Simulation summary

formula & symmetry & case & theory & N(E) within ~0.4 eV of E$_F$ [states/eV per atom] \\
\hline
TaWS$_3$Se & No. 8 & tantalum-site antimony, 16.7% Sb & rVV10 & 0.365 \\